Computed values

[B3LYP] Ca2TiSnO6 (P4/mmm), at 12 GPa: theoretical band gap = 3.9 eV
[HSE06@PBE] Ga3Al3P5As (Pmm2), uniaxial [100] strain of -0.5%: theoretical band gap = 2.1 eV
[PBEsol] cubic K3Sb: theoretical band gap = 0.9 eV; vs experiment: band gap 1.4 eV (cubic, p-type photocathode)
[rev-vdW-DF2] CoPdNi2Si8 (Cm), (001) in-plane biaxial strain of +1.6%: theoretical band gap = 0.0 eV